Computed values

Ba2Cd (I4/mmm) by HSE06 hybrid DFT => D(E) averaged from about 0.4 eV below to about 0.4 eV above EF 0.803 states/eV per atom
hexagonal Cu2SbSn (P-6m2, hexagonal) by MS2 => D(E) averaged from about 0.4 eV below to about 0.4 eV above EF 0.370 states/eV per atom
tetragonal CaGeNiPdSi (P4/nmm, tetragonal), 1 + 1 superlattice by optB86b-vdW => D(E) averaged from about 0.4 eV below to about 0.4 eV above EF 0.525 states/eV per atom
TaMo2 (Fd-3m) by DFT-LDA => D(E) averaged from about 0.4 eV below to about 0.4 eV above EF 0.985 states/eV per atom